Calculated properties

Within PBEsol, AlCu2GaOSe3 in P1, No. 1 is found to have a bulk modulus of 74 GPa. Cu2Ga2SSeTe2 in C2, No. 5 was studied in LDA, where its computed band gap equals 0.16 eV. TiNbNi2Zn2 in P-3m1 was studied in SevenNet-0 (machine-learned potential), where its volume equals 13.9 Å³/atom. Within r2SCANh, C5Si4Ti in I-4, No. 82 ((001) biaxial strain, ε = +1.2%) is found to have a computed band gap of 2.81 eV. AlCHf2 MAX phase was studied in r2SCAN, where its volume equals 16.5 Å³/atom. InAlNSb in P3m1 was studied in PET-OMat-S (machine-learned potential), where its bulk modulus equals 65 GPa. AsLi4P3Zn4 in Cm, No. 8 was studied in MACE-MPA-0+D3(BJ) (machine-learned potential), where its enthalpy of formation equals -0.54 eV per atom. Within RPA@r2SCAN, WB2 in R-3m is found to have an enthalpy of formation of -0.34 eV per atom. Within LDA, Mg2O5Zn3 in I4/mmm, No. 139 (remark: doubtful: it includes the strain energy of another functional's geometry) is found to have an enthalpy of formation of -2.18 eV per atom. AsSSc in P4/nmm, No. 129 was studied in vdW-DF3-opt2, where its computed band gap equals 0.00 eV. Within r2SCAN+D3(BJ), Hg2SSe3Te2 in Cm, No. 8 is found to have a volume of 26.9 Å³/atom. AsB5PSb3 in R3m, No. 160 ((10-10) biaxial strain, ε = -1.5%) was studied in CHGNet 0.3.0 (machine-learned potential) (remark: without LO-TO splitting), where its top zone-centre optical mode equals 794 cm^-1. AlPdRh2 in P4/mmm, No. 123 (lattice parameters set to Rh2CuAl values) was studied in HSE06, where its computed band gap equals 0.00 eV. Within DD-RSH-CAM, LaLuS3 in Cmcm is found to have a computed band gap of 1.85 eV. NbRuTa in Fmmm, No. 69 was studied in r2SCAN+rVV10, where its volume equals 17.1 Å³/atom. Within MS2, NiGe (nickel germanide) in P4/nmm, No. 129 ((110) biaxial strain, ε = -4.5%) is found to have a mean density of states in a window of roughly ±0.2 eV centred on EF of 0.304 states/eV per atom and an average electron speed at the Fermi level of 5.733 10⁵ m/s.